Simulation summary

Within PBEsol, the [01-1] step (for a miscut toward (111)) on the (211) surface of cubic molybdenum in Im-3m, #229 (unreconstructed, monatomic step, from vicinal (533), terrace width 14.4 Å) (remark: rough, as it depends on the slab's thickness; such dipoles came out smaller than the few measured ones) is found to have a step dipole moment per period (positive if it lowers the work function) of 0.109 D. Within ωB97M(2)//PBE0-D3(BJ), the gas-phase reaction ZnF2 + H2O → ZnF(OH) + HF (remark: not checked against measurements; the saddle lies below the separated products; the reactants first form a complex; the barrier from the reactants' complex may be much higher) is found to have an activation enthalpy at 298 K (one step, from separated reactants) of -12.0 kJ/mol. thermal ALD of Al3Ti on Al-terminated Al3Ti(110) from Ti(N(CH3)2)2Cl2, then Al(CH3)3, then H2 (doses: 10 Pa for 2 s then 100 Pa for 10 s then 100 Pa for 10 s, with 5 s purges) was studied in a mean-field microkinetic model on r2SCAN+rVV10//rev-vdW-DF2 (worse than guessing on published processes) (remark: this model missed its lab check; growth from the precursor alone may be false; the model has no sink for the precursor's carbon, so any that stays limits growth; saturation is unsure, as dense layers rebuild the surface; no growth of Al3Ti, with solid TiC favoured; that may be false, as this functional puts deposition too far uphill; not yet steady), where its net Al growth per cycle (100 °C) equals -0.0095 atoms/nm² and its net Ti growth per cycle (100 °C) equals 0.0077 atoms/nm². Within r2SCAN+rVV10, O adatom on clean amorphous Al2O3 (coverage of 0.90 nm⁻²) (remark: one small patch, and a learned potential made the glass) is found to have a net Bader charge on the adsorbate of -0.74 e, a vacuum level shift on adsorption of 0.33 eV and a magnitude of the adsorbate's Hirshfeld spin moment of 0.00 μB.